First-principles data

At the r2SCAN level, a (131)-oriented surface of orthorhombic Y3Mg2Au3In [No. 38] (outermost layer MgAu, subsurface Y and, on the other side, outermost layer 2 Au, subsurface 2 Y) shows an average surface energy of the two slab faces of 1.07 J m-2 and a mean tensile surface stress τ (in-plane average) of 0.8 N/m.

At the r2SCAN level, a (100)-oriented surface of cubic Laves phase GdMg2 (outermost layer 2 Mg, subsurface Gd and, on the other side, outermost layer Gd, subsurface 2 Mg) shows an average surface energy of the two slab faces of 0.99 J m-2 and a mean tensile surface stress τ (in-plane average) of 0.4 N/m.

At the r2SCAN level, a (11-1)-oriented surface of monoclinic FeRuO4 [No. 14] (outermost layer 0.75 O (out of O), subsurface FeRuO2 and, on the other side, outermost layer 0.25 O (out of O), subsurface O) shows an average surface energy of the two slab faces of 1.07 J m-2 and a mean tensile surface stress τ (in-plane average) of 1.9 N/m.

At the r2SCAN level, a (211)-oriented surface of tetragonal Cu2ScO4 [No. 88] (outermost layer O, subsurface O and ScO and, on the other side, outermost layer Cu, subsurface O) shows an average surface energy of the two slab faces of 1.35 J m-2 and a mean tensile surface stress τ (in-plane average) of 3.0 N/m.

At the r2SCAN level, a (331)-oriented surface of cubic La2Fe2O7 [No. 227] (outermost layer 2 O, subsurface O, LaFe3, O, 2 O, 2 O and La3FeO2 and, on the other side, outermost layer 2 O, subsurface 2 O and La3FeO2) shows an average surface energy of the two slab faces of 0.62 J m-2 and a mean tensile surface stress τ (in-plane average) of 1.6 N/m.

According to r2SCAN, the (0001) surface of ZrRhSn [P-62c] (ending in Zr3Rh over Rh and, on the other side, ending in Rh over 3 Sn) has an average surface energy of the two slab faces of 1.88 J m-2 and a mean tensile surface stress τ (in-plane average) of 1.3 N/m.

At the r²SCAN+rVV10 level, a (100)-oriented surface of monoclinic Cu2CdIn2Se5 [No. 8] (outermost layer CuSe, subsurface InSe and, on the other side, outermost layer CdSe, subsurface In) shows an average surface energy of the two slab faces of 0.65 J m-2 and a mean tensile surface stress τ (in-plane average) of -0.1 N/m.

At the r2SCAN level, a (100)-oriented surface of CsCl-type RhBe (outermost layer Be, subsurface Rh and, on the other side, outermost layer Rh, subsurface Be) shows an average surface energy of the two slab faces of 2.43 J m-2 and a mean tensile surface stress τ (in-plane average) of 0.3 N/m.

According to r2SCAN, a (0001)-oriented surface of hexagonal Fe6Ge2B [No. 189] (outermost layer Fe3B, subsurface Fe3Ge2 and, on the other side, outermost layer Fe3Ge2, subsurface Fe3B) has an average surface energy of the two slab faces of 2.07 J m-2 and a mean tensile surface stress τ (in-plane average) of 0.5 N/m.

According to r2SCAN, the (11-23) surface of Sr3BiO6 [R-3] (ending in O over Bi and, on the other side, ending in 2 O over SrO) has an average surface energy of the two slab faces of 0.55 J m-2 and a mean tensile surface stress τ (in-plane average) of 0.3 N/m.

At the r2SCAN level, a (10-11)-oriented surface of rhombohedral Y2NS [No. 166] (outermost layer a half-occupied layer of Y, subsurface S and, on the other side, outermost layer a half-occupied layer of Y, subsurface N) shows an average surface energy of the two slab faces of 1.47 J m-2 and a mean tensile surface stress τ (in-plane average) of 0.8 N/m.

At the r2SCAN level, a (100)-oriented surface of cubic GdMg3 [No. 225] (outermost layer 2 Mg, subsurface GdMg and, on the other side, outermost layer GdMg, subsurface 2 Mg) shows an average surface energy of the two slab faces of 0.98 J m-2 and a mean tensile surface stress τ (in-plane average) of 1.5 N/m.